Crystal, Symmetry, System, Functional, Remark, Result
gaseous Hacnac⁻, -, "doublet, anion of: 4-methylamino-3-penten-2-one", ωB97X-D3(BJ), more diffuse functions might bind the anion more; the ion is at best metastable, zero-point vibrational energy 4.369 eV
4H-silicon carbide, P63mc, "defect pair of antisite C on the Si sublattice and a substitutional Mg impurity at the Si site, 4H polytype, charge 0, C1 but nearly Cs symmetry, local vibrational mode: the highest of 4, mainly a stretch of C-C", RPBE at r²SCAN's lattice, the ground state's spin is unsure, harmonic vibrational frequency 1216 1/cm
non-crystalline In–Ga–Zn oxide with [In]:[Ga]:[Zn] = 3:1:2, -, "O atom (bonded to 2 In, 1 Ga and 1 Zn at 1.86 to 2.30 Å), pristine, quenched model 7", LAK on r²SCAN geometries, such values missed their lab check; a learned potential made the glass, ¹⁷O QCC (C_Q) 2.55 MHz
FSG (SiOF) with 7 at.% F (modeled as Si36F8O68), -, "one Kr atom, solute at rest in its lowest-energy site in one amorphous cell, centred 3.3 Å from the nearest atom of the solute-free host, minimum solute–host separation r(Kr–F) = 3.32 Å", r²SCAN+rVV10, the glass is a bond-switching model, highest harmonic frequency from the guest-only partial Hessian 50 1/cm; 2nd highest harmonic vibrational wavenumber of the guest in the rigid glass 40 1/cm; 3rd highest harmonic normal-mode frequency of the gas species with the glass network fixed 30 1/cm
"dicobalt hexacarbonyl tert-butylacetylene adsorbed on W(110), with half a layer of O in threefold hollows (2×1)", -, "adsorbed as the whole molecule, 0.59 per square nanometre", r²SCAN+rVV10, a bond of the surface opens, E_def(surface) 1.45 eV; deformation energy of the adsorbate 3.47 eV; adsorbate-surface interaction energy E_int at the adsorbed geometry -7.60 eV; nonlocal dispersion component of E_ads -1.41 eV
SiO2-on-Si3N4 structure, -, Si atom (bonded to 4 N at 1.72 to 1.79 Å; 1.4 Å into the amorphous Si3N4 from the interface) in a stack, HSE, one small model of the interface, "silicon partial atomic charge (IAO scheme, ground state) 1.47 e"
B1 titanium carbide, -, "O at an interstitial site, in the most stable geometry along its diffusion pathway", r²SCAN, not checked against measurements, relaxation volume 7.1 Å^3
cubic aluminum (Al), Fm-3m, "compression ∥ [111], all other σij = 0", r²SCAN, past the first instability in r2SCAN, Al–Al distance for the most elongated neighbor pair under 14% compressive strain 3.033 Å; Al–Al distance for the most elongated neighbor pair under 15% compressive strain 3.068 Å; Al–Al distance for the most elongated neighbor pair under 16% compressive strain 3.107 Å
adsorbed MoOCl4 on amorphous SiO2 at an OH coverage of 4.1 groups per nm², -, "adsorbed as the whole molecule, 0.69 per square nanometre", r²SCAN+rVV10, "one small patch, and a learned potential made the glass; the surface is metastable, as it has a lower form", length of the shortest adsorbate-to-surface Mo-O bond 2.42 Å; d_min(H···Cl) for O-H···Cl hydrogen bonds donated by the surface 2.36 Å; largest Δr(Mo–Cl) upon adsorption 0.100 Å; largest Δr(Mo–O) upon adsorption 0.001 Å
"Sb-substituted 4H-SiC (P63mc, 2.08% of Si atoms replaced, dopant density 1.0×10²¹ cm⁻³)", -, "neutral dopant in a periodic supercell, hexagonal site with 4 C neighbors, undoped r2SCAN lattice parameters, 3m site symmetry, without SOC", r²SCAN, "the same calculation in HSE06 missed its lab check; another form is close in energy, and other methods may prefer it", calculated ΔEg on doping (host-like band edges) -0.027 eV
alpha-Al2O3, R-3c, "Mo on Al's site, in its lowest form at each charge", HSE, the supercell may bias an open shell's anisotropy; not checked against measurements, "shift of the defect formation energy on -1.5% hydrostatic volume change, q = -1, Fermi level pinned at the valence band maximum 266 meV; shift of the defect formation energy on +1.5% hydrostatic volume change, q = -1, Fermi level pinned at the valence band maximum -258 meV; ΔE_form (-2% biaxial strain, (001) plane, q = -1, EF at VBM) 553 meV; ΔE_form (+2% biaxial strain, (001) plane, q = -1, EF at VBM) -824 meV; ΔEf (q = -1, EF = E_VBM) at -1% strain under uniaxial stress along [100] 76 meV; ΔEf (q = -1, EF = E_VBM) at +1% strain under uniaxial stress along [100] -145 meV"
t-Hf0.5Zr0.5O2:Eu (P42/nmc) with 6.25% Eu on the cation sublattice and 1.56% charge-compensating V_O on the O sublattice, -, "no applied stress, one SQS realization with cell contents Hf15Zr15Eu2O63", DFT-LDA, not checked against measurements, average high-frequency dielectric constant ε∞ 5.34
single Ru-for-Al substitution 2.2 Å under the mixed Al–Ir termination of IrAl(110), -, -, BEEF-vdW on rescaled rev-vdW-DF2 geometries, the same calculation in rev-vdW-DF2 missed its lab check on pure metals, "E_sub (Ru replacing Al, solid Ru and Al as references) 3.60 eV; seg. energy (ref. like site at depth 4.4 Å, negative favors this site) -0.37 eV"
regular Zn-O bonding site near the all-amorphous interface of SiO2 on InGaZnO4, -, "0.6 Å into the amorphous SiO2 from interface 1, total charge 0, reaction: Zn-O + H2O → Zn-OH + H-O", r²SCAN+rVV10 + transition-state theory with a kT/h prefactor, one path at one site in one model; the bonds that change differ from those named; not checked against measurements, "lg(kf/s⁻¹), ZPE-corrected, at 125 °C -10.7; lg(kf/s⁻¹), ZPE-corrected, at 400 °C -0.8; log10(k_reverse [s⁻¹]) at 125 °C, incl. ZPE 10.2; log10(k_reverse [s⁻¹]) at 400 °C, incl. ZPE 11.5"
gaseous MoCpCl, -, name: chloro(cyclopentadienyl)molybdenum, r²SCAN-D4//ωB97X-D3(BJ), "the singlet is spin-contaminated, so the true gap is probably about twice this", relative electronic energy of the singlet (triplet = 0) 0.25 eV
"TaCl5 adsorbed on bare TiSi2(001), Strukturbericht type C54", -, "adsorbed as the whole molecule, 0.64 per square nanometre", r²SCAN+rVV10, "the thin slab distorts; the surface is metastable, as it has a lower form; at best metastable, as a reacted form is lower in r2SCAN+rVV10", "adsorbate charge state from Bader charge analysis (net charge, electron gain negative) -1.44 e; change in work function on adsorption (ΔΦ) 1.24 eV"
a-InGaZnO4, -, "O atom (bonded to 3 In; 3.43 Å from the defect) at interstitial H (charge -1; as a hydroxyl; nearest metals Ga at 2.5 Å, In at 2.7 Å, In at 2.9 Å, In at 2.9 Å and Zn at 3.0 Å)", LAK on r²SCAN geometries, "such values missed their lab check; a learned potential made the glass; it may ionize in a larger cell; metals trap two of the electrons, and in HSE06 such forms are almost never as stable as charge +1; includes a lasting rearrangement of the glass", ¹⁷O QCC (C_Q) 4.35 MHz
surface dissociation step CH3C(C)CCCH3(ad) → 2 CH3CC(ad) on ruthenium(10-11), -, -, harmonic transition-state theory on optB88-vdW//rev-vdW-DF2, the same calculation in rev-vdW-DF2 missed its lab check on barriers, "log10 of the forward rate coefficient in s⁻¹ at 200 °C 4.7; log10 of the forward rate coefficient in s⁻¹ at 300 °C 6.3; log10 of the forward rate coefficient in s⁻¹ at 400 °C 7.4; log10(k_rev/s⁻¹) at 300 °C, per site at unit coverages 1.9"
β-Si3N4(0001) with 6.0 OH and 6.0 NH per nm², -, "etch step (*N)2(*NH)SiF + HF(g) + HF(g) → (*N)(*NH)SiF2 + *NH + HF(g) (HF breaking the Si-N back bond (to *N), with a second HF as the proton's relay), 1.50 nm² cell", RPBE//r²SCAN+rVV10, "not checked against measurements; the surface is metastable, as it has a lower form", co-adsorption energy of the two reactant molecules (negative if bound) -0.19 eV; reaction energy from separated reactants to separated products 0.72 eV; net energy change from separated reactants to separated products at the best site located 0.12 eV; final-state energy relative to the separated reactants (products still adsorbed) 0.68 eV
zinc-blende InP, F-43m, "Sb on In's site, charge +2", r²SCAN, -, Sb-P bond length (4 nearest P atoms) 2.53 Å; Sb–P stretching force constant for the 4 nearest P neighbors 5.7 eV/Å²
a free-standing (111) film of 5 cation layers cut from polar orthorhombic (Pca21) Hf0.5Zr0.5O2, -, "polar axis c, Hf and Zr in alternate planes, with 4 × (O replaced by 2 F) on each face per 45 Å² cell", r²SCAN+rVV10, not checked against measurements, mean metal–ligand bond distance ⟨d⟩ in metal layer 1 numbered from the positive polar face 2.096 Å; mean metal–ligand bond distance ⟨d⟩ in metal layer 2 numbered from the positive polar face 2.135 Å; mean metal–ligand bond distance ⟨d⟩ in metal layer 3 numbered from the positive polar face 2.127 Å; mean metal–ligand bond distance ⟨d⟩ in metal layer 4 numbered from the positive polar face 2.118 Å; mean metal–ligand bond distance ⟨d⟩ in metal layer 5 numbered from the positive polar face 2.108 Å
tetragonal Ti2CN, I41/amd, "Cu diffusion via vacancies, ordered-alloy cell, substitutional defect at Ti as a complex with a Ti monovacancy", r²SCAN, this method missed its lab check; diffusion in real samples may be far faster, equilibrium-vacancy diffusion activation energy with μ_Ti set to bulk Ti 9.08 eV
"NH3 adsorbed on OH/H2O-terminated GaN(0001), 3 OH and 1 H2O per 4 top Ga atoms", -, "adsorbed as the whole molecule, 0.95 per square nanometre", RPA+rSE@PBEsol//r²SCAN+rVV10, "not checked against measurements; the slab has an unscreened polarization field; the surface is metastable, as it has a lower form; at best metastable, as a reacted form is lower in r2SCAN+rVV10", "E_slab+ads − E_slab − E_ads,free -0.59 eV"
Cl/Ge(110), -, "reaction SiH4(g) + Cl* → H* + SiH3Cl(g) (exchange with a surface group; the two bonds swap partners) at a surface Ge atom, periodic surface cell, 1.36 nm²", transition-state theory on HSE06-D3(BJ)//r²SCAN+rVV10, not checked against measurements; includes the strain of a crowded layer, "decadic logarithm of the rate per available site in 1/s, from the gas phase over the barrier, at 1 Torr and 300 °C -12.5; decadic logarithm of the rate per available site in 1/s, from the gas phase over the barrier, at 1 Torr and 400 °C -10.2; decadic logarithm of the rate per available site in 1/s, from the gas phase over the barrier, at 1 Torr and 500 °C -8.5"
epitaxial Cu strained to the in-plane lattice of Os(0001), -, 3-layer film, r²SCAN+rVV10, -, "E_vac − EF 4.54 eV; nearest-neighbor distance from the first layer to substrate Os 2.63 Å; net atomic charge from Bader analysis, per first-layer atom 0.07 e; magnitude of the Hirshfeld spin population N↑ − N↓ per atom in the top layer 0.00 μ_B; top-layer d-band center, εd − EF -2.30 eV"
clean Si(001)-(2×1) surface, -, "band of the twist of SiH2 bonded to C and Si (mixed with the rock of CH3 bonded to Si; one mode per cell) at the reacting site after the step SiH3CH3(g) → SiH2CH3* + H* (at the two atoms of one dimer (bare Si and bare Si)), supercell cross-section 2.4 nm²", r²SCAN+rVV10, the product may have lower forms, harmonic frequency 606 1/cm; harmonic band position after H → D exchange 448 1/cm
homogeneous gas reaction MoF5 + CH3 → MoF4 + CH3F (abstraction route), -, -, ωB97X-D3(BJ), -, "Mo–F bond distance (reacting bond, first reactant) 1.81 Å; Mo–F Mayer bond order in the first reactant (reacting bond) 0.96; atomic charge of Mo in the first reactant from Hirshfeld population analysis 1.08 e"
the reaction CH3* + O* → CH2* + OH* on Mo(111), -, -, RPBE//rev-vdW-DF2, not checked against measurements, reaction energy with each species adsorbed separately 0.34 eV
the gas-phase dissociation TiCl3(OAc)⁺ → TiCl3 + OAc⁺ (rearranged), -, -, ωB97M-V//ωB97X-D3(BJ), not checked against measurements, E_diss at 0 K 1.29 eV
Si3Ge (P-4m2) with a substitutional Bi concentration of 7.5×10²⁰/cm³ (6.25% of Ge lattice sites), -, "atomically ordered alloy, neutral dopants on a regular lattice, r2SCAN cell of the dopant-free crystal, SOC off", r²SCAN, the same calculation in HSE06 missed its lab check, "calculated carrier-induced bandgap shift at matched electron density (undoped host, uniform neutralising background) -0.001 eV"
gas-phase electron-impact dissociative ionization e + MoCl5(OH) → MoCl4(OH)⁺ + Cl + 2e, -, -, B2GP-PLYP-D3(BJ)//ωB97X-D3(BJ), not checked against measurements, thermodynamic threshold energy at 0 K 10.26 eV
amorphous HfO2 with 6.7×10¹⁴ OH/cm², -, "HfI4 adsorbed on a full inhibitor layer of ethanol (bound by EtOH + OH* → C2H5O* + H2O; 5.9 per nm²), simulation cell cross-section 1.19 nm²", transition-state theory on optB88-vdW//r²SCAN+rVV10, not checked against measurements; one patch of a glass that a learned potential made; with estimated vibrations, Arrhenius activation energy for molecular desorption (250 °C) 0.80 eV; log10 of the molecular desorption rate constant in s⁻¹ at 150 °C 8.2; log10 of the molecular desorption rate constant in s⁻¹ at 250 °C 10.1; log10 of the molecular desorption rate constant in s⁻¹ at 350 °C 11.3